DFT results

- Y3S4 in Cmmm: DFT-r2SCAN absorption of a small sphere in water (400 to 700 nm) 2.6 μm²/μm³, absorption of a small sphere in water (700 to 1350 nm) 27 μm²/μm³
- Ag4ScLa5 in P4/mmm: DFT-r2SCAN electrons per atom (filled shells, La 5d) 2.3, band centre from the Fermi level (filled shells, La 5d) -1.49 eV, electrons per atom (filled shells, La 4f) 0.1, band centre from the Fermi level (filled shells, La 4f) -1.29 eV, electrons per atom (filled shells, Sc 3d) 1.6, band centre from the Fermi level (filled shells, Sc 3d) -0.74 eV
- YAl in Pm-3m: DFT-r2SCAN interband ε2 (3 eV) 16, interband ε2 (5 eV) 3.8
- CsHS2O6F2 in C2/c: DFT-HSE06 calculated band gap 7.8 eV
- Ga7Pd4La3 in C2/m: DFT-r2SCAN nearest neighbours (Pd–Ga) 2.50 Å, nearest neighbours (La–Pd) 2.94 Å, nearest neighbours (La–Ga) 3.12 Å
- Fe4Te3Se in Cmm2: r2SCAN+rVV10 hole mass (along b) 0.73 m_e, hole mass (along a) 1.1 m_e, hole mass (along c) 18 m_e
- BiAg2La5 in I4/mcm: DFT-r2SCAN net spin moment (with spin-orbit coupling) 0.53 μB per formula unit
- PuAg2Tl2Se4 in C2/m: r2SCAN+rVV10 nearest neighbours (Ag–Se) 2.61 Å, nearest neighbours (Pu–Se) 2.85 Å, nearest neighbours (Tl–Se) 3.29 Å
- Ag2CrO6P in C2/m: r2SCAN+U other spins edge below the valence band top 0.43 eV, other spins edge above the conduction band bottom 1.06 eV
- Sr2Co2Ge2N in C2/m: DFT-r2SCAN states at the Fermi level per eV per atom of its element (Sr 4d) 0.25, states at the Fermi level per eV per atom of its element (Co 3d) 0.89, states at the Fermi level per eV per atom of its element (Ge 4s) 0.021, states at the Fermi level per eV per atom of its element (Ge 4p) 0.37, states at the Fermi level per eV per atom of its element (N 2p) 0.29
- TiLi4O4 in Cmcm: DFT-r2SCAN shear modulus 45.8 GPa, Young's modulus 117 GPa, Poisson ratio 0.27, density 2.61 g/cm³, hydrostatic bulk modulus 85.9 GPa, universal anisotropy index 0.26
- Y3CuAl3Sn2 in P-62m: DFT-r2SCAN mean Bader charge (Y) 1.55 e, mean Bader charge (Cu) -1.58 e, mean Bader charge (Al) 0.25 e, mean Bader charge (Sn) -1.91 e
- PtIrSr2N in P4/mmm: DFT-r2SCAN plasma frequency 4.20 eV, rms Fermi velocity 8.98 ×10⁵ m/s, resistivity times mean free path 26.1 ×10⁻¹⁶ Ω m², lowest plasma frequency 0.97 eV, highest plasma frequency 7.14 eV, resistivity times mean free path along best axis 9.12 ×10⁻¹⁶ Ω m²
- Pt3NiFe2 in Cmmm: DFT-r2SCAN electrons per atom (filled shells, Fe 3d) 6.4, band centre from the Fermi level (filled shells, Fe 3d) -3.83 eV, electrons per atom (filled shells, Ni 3d) 8.8, band centre from the Fermi level (filled shells, Ni 3d) -2.09 eV, electrons per atom (filled shells, Pt 5d) 9.0, band centre from the Fermi level (filled shells, Pt 5d) -3.91 eV
- Ga2Pb2S5 in Pbca: DFT-r2SCAN mean Bader basin volume (Pb) 24.9 Å³, mean Bader basin volume (Ga) 12.3 Å³, mean Bader basin volume (S) 27.6 Å³
- Y8Ge3CTe4 in R-3m: r2SCAN+rVV10 electrons per atom (filled shells, Y 4d) 1.9, electrons per atom (filled shells, Ge 4s) 1.4, band centre from the Fermi level (filled shells, Ge 4s) -7.77 eV, electrons per atom (filled shells, Ge 4p) 3.3, band centre from the Fermi level (filled shells, Ge 4p) -1.30 eV, electrons per atom (filled shells, C 2p) 3.4
- Mo5SiP2 in Immm: DFT-r2SCAN plasma frequency 3.36 eV, rms Fermi velocity 3.27 ×10⁵ m/s, resistivity times mean free path 15.4 ×10⁻¹⁶ Ω m², lowest plasma frequency 2.31 eV, highest plasma frequency 3.96 eV, resistivity times mean free path along best axis 12.2 ×10⁻¹⁶ Ω m²
- 4H-SiC: DFT-r2SCAN elastic constant (C11) 526 GPa, elastic constant (C12) 109 GPa, elastic constant (C13) 51.1 GPa, elastic constant (C33) 575 GPa, elastic constant (C44) 172 GPa [experimental value: C11 502 GPa (hexagonal (4H, 6H), single crystal, one value given for both 4H and 6H), C12 95 GPa (hexagonal (4H, 6H), single crystal, one value given for both 4H and 6H), C13 52 GPa (4H, 300 K), C33 565 GPa (hexagonal (4H, 6H), single crystal, one value given for both 4H and 6H), C44 169 GPa (hexagonal (4H, 6H), single crystal, one value given for both 4H and 6H)]
- C4H16N2O8S2Zn in C2/m: r2SCAN+rVV10 electron effective mass 0.73 m_e
- WV2Nb in Fm-3m: DFT-r2SCAN states at the Fermi level 1.26 per eV per atom
- Zr2Cr4Zn3C3 in C2/c: DFT-r2SCAN mean Bader charge (Zr) 1.71 e, mean Bader charge (Cr) 0.88 e, mean Bader charge (Zn) -0.60 e, mean Bader charge (C) -1.72 e
- BaPt3Ga2 in P6/mmm: DFT-r2SCAN shear modulus 56.8 GPa, Young's modulus 149 GPa, Poisson ratio 0.31, density 12.5 g/cm³, hydrostatic bulk modulus 129 GPa, universal anisotropy index 0.06
- CdBa2Cl6 in P2_1/c: r2SCAN+rVV10 electron density of states mass 0.63 m_e, effective density of conduction states at 300 K 1.3e+19 per cm³, distance to the next conduction band 0.61 eV, hole mass 6.5 m_e, hole density of states mass 10 m_e, effective density of valence states at 300 K 7.9e+20 per cm³
- Al6Cu6Ca in Immm: DFT-r2SCAN absorption of a small sphere in water (400 to 700 nm) 14 μm²/μm³, absorption of a small sphere in water (700 to 1350 nm) 4.0 μm²/μm³
- Sc5CS5 in C2/m: DFT-r2SCAN reflectance (450 nm) 26 %, reflectance (550 nm) 29 %, reflectance (633 nm) 27 %, reflectance (650 nm) 26 %
- CuPt4NiFe2 in P4mm: DFT-r2SCAN field gradient Vzz (Ni) 4.48 ×10²¹ V/m², field gradient's asymmetry (Ni) 0.00, quadrupole coupling size (Ni) 17.5 MHz, highest NQR line (Ni) 8.77 MHz, field gradient Vzz (Cu) -0.67 ×10²¹ V/m², field gradient's asymmetry (Cu) 0.00
- PtH14C10O4 in P-1: r2SCAN+rVV10 shifted to the HSE06 gap refractive index at long wavelengths 1.81, electronic permittivity 3.26, refractive index at 589 nm 1.86, birefringence at long wavelengths 0.327, birefringence at 589 nm 0.367, Abbe number 19
- ScZr3Rh4 in Pmmm: DFT-r2SCAN interband ε2 (0.5 eV) 47, interband ε2 (0.75 eV) 31, interband ε2 (1 eV) 22, interband ε2 (1.25 eV) 18, interband ε2 (1.5 eV) 14, interband ε2 (2 eV) 10
- KLi2VCl6 in R-3: r2SCAN+U+rVV10 magnetisation 0.096 T
- MgMn3O13P3 in P2_1/m: DFT-HSE06 calculated band gap 2.9 eV
- MnAg2F6 in P4_2/mnm: r2SCAN+U gap slope with pressure -48.1 meV/GPa, calculated gap slope with log volume 2.69 eV, calculated least direct gap slope with log volume 2.88 eV, log moment slope with log volume -0.29, hydrostatic bulk modulus 55.9 GPa
- Al2MnI2Br6 in C2/m: r2SCAN+U+rVV10 volume 34 Å³/atom